Calculated properties

r²SCAN+U predicts that MgFeVMo3O14 (space group P2_1, no. 4) has a free path beyond which half of the heat is carried at 300 K by the Boltzmann equation in r2SCAN+U of 10.0 nm, a share of the heat-carrying phonons' scattering that is by four-phonon collisions at 300 K by the Boltzmann equation in r2SCAN+U of 33.4 % and a share of the lattice thermal conductivity in r2SCAN+U at 300 K that is left in grains of 50 nm of 86.6 %.
r²SCAN+U predicts that Li4Fe(P3O9)2·4H2O (space group P-1, no. 2) has a free path beyond which half of the heat is carried at 300 K by the Boltzmann equation in r2SCAN+U of 14.6 nm and a share of the heat-carrying phonons' scattering that is by four-phonon collisions at 300 K by the Boltzmann equation in r2SCAN+U of 19.1 %.
r²SCAN+U gives Fe2GeO5 (space group P-1) a free path beyond which half of the heat is carried at 300 K by the Boltzmann equation in r2SCAN+U of 78.8 nm, a share of the heat-carrying phonons' scattering that is by four-phonon collisions at 300 K by the Boltzmann equation in r2SCAN+U of 3.8 % and a share of the lattice thermal conductivity in r2SCAN+U at 300 K that is left in grains of 50 nm of 45.6 %.
r²SCAN+U predicts that MgV4O10 (space group P-1) has a free path beyond which half of the heat is carried at 300 K by the Boltzmann equation in r2SCAN+U of 48.3 nm, a share of the heat-carrying phonons' scattering that is by four-phonon collisions at 300 K by the Boltzmann equation in r2SCAN+U of 4.7 % and a rise in the lattice thermal conductivity in r2SCAN+U at 300 K with one isotope of each element of 0.14 %.
r²SCAN+U predicts that BaCu(PO4)F (space group P2_12_12_1, no. 19) has a free path beyond which half of the heat is carried at 300 K by the Boltzmann equation in r2SCAN+U of 23.9 nm and a share of the heat-carrying phonons' scattering that is by four-phonon collisions at 300 K by the Boltzmann equation in r2SCAN+U of 9.8 %.
r²SCAN+U gives Gd2W4O15 (space group P2_1/c, no. 14) a free path beyond which half of the heat is carried at 300 K by the Boltzmann equation in r2SCAN+U of 16.9 nm and a share of the heat-carrying phonons' scattering that is by four-phonon collisions at 300 K by the Boltzmann equation in r2SCAN+U of 31.5 %.
r²SCAN+U predicts that MgMnO4 (space group Cmcm, no. 63) has a free path beyond which half of the heat is carried at 300 K by the Boltzmann equation in r2SCAN+U of 17.5 nm and a share of the heat-carrying phonons' scattering that is by four-phonon collisions at 300 K by the Boltzmann equation in r2SCAN+U of 9.0 %.
r²SCAN+U gives BaLaSmCuO5 (space group Cmmm) a free path beyond which half of the heat is carried at 300 K by the Boltzmann equation in r2SCAN+U of 13.9 nm and a share of the heat-carrying phonons' scattering that is by four-phonon collisions at 300 K by the Boltzmann equation in r2SCAN+U of 9.5 %.
r²SCAN+U gives Mg3MnO4 (space group I4/mmm, no. 139) a free path beyond which half of the heat is carried at 300 K by the Boltzmann equation in r2SCAN+U of 105.6 nm and a share of the heat-carrying phonons' scattering that is by four-phonon collisions at 300 K by the Boltzmann equation in r2SCAN+U of 6.9 %.
r²SCAN+U gives MoO(PO4) (space group Cc, no. 9) a free path beyond which half of the heat is carried at 300 K by the Boltzmann equation in r2SCAN+U of 29.1 nm and a share of the heat-carrying phonons' scattering that is by four-phonon collisions at 300 K by the Boltzmann equation in r2SCAN+U of 18.5 %.
r²SCAN+U gives SrV2O5 (space group Pmmn, no. 59) a free path beyond which half of the heat is carried at 300 K by the Boltzmann equation in r2SCAN+U of 29.3 nm and a share of the heat-carrying phonons' scattering that is by four-phonon collisions at 300 K by the Boltzmann equation in r2SCAN+U of 5.5 %.
r²SCAN+U gives MgV2(AsO4)2F2 (space group P1, no. 1) a free path beyond which half of the heat is carried at 300 K by the Boltzmann equation in r2SCAN+U of 5.4 nm and a share of the heat-carrying phonons' scattering that is by four-phonon collisions at 300 K by the Boltzmann equation in r2SCAN+U of 24.4 %.
r²SCAN+U gives ZnNiSi2O6 (space group C2/c, no. 15) a free path beyond which half of the heat is carried at 300 K by the Boltzmann equation in r2SCAN+U of 41.5 nm, a share of the heat-carrying phonons' scattering that is by four-phonon collisions at 300 K by the Boltzmann equation in r2SCAN+U of 7.5 % and a share of the lattice thermal conductivity in r2SCAN+U at 300 K that is left in grains of 50 nm of 56.2 %.
r²SCAN+U gives Mn2GeO4 (space group Fd-3m, no. 227) a free path beyond which half of the heat is carried at 300 K by the Boltzmann equation in r2SCAN+U of 58.3 nm and a share of the heat-carrying phonons' scattering that is by four-phonon collisions at 300 K by the Boltzmann equation in r2SCAN+U of 6.0 %.
r²SCAN+U predicts that MnTaO4 (space group P-1) has a free path beyond which half of the heat is carried at 300 K by the Boltzmann equation in r2SCAN+U of 49.7 nm and a share of the heat-carrying phonons' scattering that is by four-phonon collisions at 300 K by the Boltzmann equation in r2SCAN+U of 4.1 %.
r²SCAN+U gives Mg2MnNb2O8 (space group C2/c) a free path beyond which half of the heat is carried at 300 K by the Boltzmann equation in r2SCAN+U of 27.4 nm and a share of the heat-carrying phonons' scattering that is by four-phonon collisions at 300 K by the Boltzmann equation in r2SCAN+U of 6.0 %.
r²SCAN+U predicts that 1:2 ordered perovskite Ba3CoTa2O9 has a free path beyond which half of the heat is carried at 300 K by the Boltzmann equation in r2SCAN+U of 21.1 nm and a share of the heat-carrying phonons' scattering that is by four-phonon collisions at 300 K by the Boltzmann equation in r2SCAN+U of 6.0 %.
r²SCAN+U predicts that TiVO3 (space group R3c, no. 161) has a free path beyond which half of the heat is carried at 300 K by the Boltzmann equation in r2SCAN+U of 35.7 nm and a share of the heat-carrying phonons' scattering that is by four-phonon collisions at 300 K by the Boltzmann equation in r2SCAN+U of 3.3 %.
r²SCAN+U predicts that MgNi2F6 (space group P-31m, no. 162) has a free path beyond which half of the heat is carried at 300 K by the Boltzmann equation in r2SCAN+U of 23.1 nm and a share of the heat-carrying phonons' scattering that is by four-phonon collisions at 300 K by the Boltzmann equation in r2SCAN+U of 6.0 %.
r²SCAN+U gives AlMoO3 (space group P21/c) a free path beyond which half of the heat is carried at 300 K by the Boltzmann equation in r2SCAN+U of 64.2 nm and a share of the heat-carrying phonons' scattering that is by four-phonon collisions at 300 K by the Boltzmann equation in r2SCAN+U of 2.2 %.
r²SCAN+U predicts that K2LiCuF6 (space group Fm-3m, no. 225) has a free path beyond which half of the heat is carried at 300 K by the Boltzmann equation in r2SCAN+U of 9.2 nm and a share of the heat-carrying phonons' scattering that is by four-phonon collisions at 300 K by the Boltzmann equation in r2SCAN+U of 18.7 %.
r²SCAN+U predicts that Dy2NiReO6 (space group P2_1/c, no. 14) has a free path beyond which half of the heat is carried at 300 K by the Boltzmann equation in r2SCAN+U of 35.3 nm and a share of the heat-carrying phonons' scattering that is by four-phonon collisions at 300 K by the Boltzmann equation in r2SCAN+U of 16.0 %.
r²SCAN+U gives CuV2O6 (space group P-1, no. 2) a free path beyond which half of the heat is carried at 300 K by the Boltzmann equation in r2SCAN+U of 5.8 nm and a share of the heat-carrying phonons' scattering that is by four-phonon collisions at 300 K by the Boltzmann equation in r2SCAN+U of 17.1 %.
r²SCAN+U gives V2SiO5 (space group Fddd, no. 70) a free path beyond which half of the heat is carried at 300 K by the Boltzmann equation in r2SCAN+U of 19.4 nm, a share of the heat-carrying phonons' scattering that is by four-phonon collisions at 300 K by the Boltzmann equation in r2SCAN+U of 6.9 % and a rise in the lattice thermal conductivity in r2SCAN+U at 300 K with one isotope of each element of 0.12 %.